Compound	Case	Method	Remark	Passivation reaction energy (negative if exothermic) exchanging atoms with orthorhombic S8 and N2 molecules (Fermi level at mid-gap of GaN) [eV]
substitutional S replacing the dangling-bond N of the Ga3 back-bonded site near a Si₃N₄–polar GaN interface	1.0 Å inside GaN from interface 2, Si₃N₄/GaN on the (000-1) N face	HSE06	one site in one model; not checked against measurements	-1.32
an N dangling bond (backed by three Ga) with S in place of the N near the interface of SiO2 on the polar faces of GaN	1.1 Å into the GaN from interface 2, the N face, (000-1), of GaN against SiO2	r2SCAN	one site in one model; not checked against measurements	-1.36